DFT results

[r2SCAN+rVV10] NEt3 adsorbed on bare monoclinic WO3(001), non-dissociative adsorption, θ = 0.92 nm⁻²: d_min(N_ads-W_surf) = 2.69 Å, largest change in C–N bond distance upon adsorption = 0.043 Å, largest change in C–H bond distance upon adsorption = -0.024 Å
[rev-vdW-DF2] imidazole adsorbed on W(110), with half a layer of O in threefold hollows (2×1), coverage 0.88 per nm², intact (remark: at best metastable, as a reacted form is lower in r2SCAN+rVV10): d_min(N_ads-W_surf) = 2.25 Å